DFT results

1. La5B2N6 (C2/m), r²SCAN geometry, b < c < a setting: LAK + Boltzmann transport with a constant mean free path (remark: the same calculation in r2SCAN missed its lab check; so anisotropic that a polycrystal's value can lie far from the mean) n_H(295 K) from the magnitude of the mean Hall coefficient 0.247 ×10²² cm⁻³, Hall mobility at 295 K normalized to a 1 nm mean free path 3.65 cm2/V·s
2. PtPb (P6_3/mmc), r2SCAN-relaxed structure: LAK + Boltzmann transport with a constant mean free path (remark: the same calculation in r2SCAN missed its lab check; the mean Hall coefficient's sign depends on the scattering that is assumed) n_H(295 K) from the magnitude of the mean Hall coefficient 11.1 ×10²² cm⁻³, Hall mobility at 295 K normalized to a 1 nm mean free path 0.549 cm2/V·s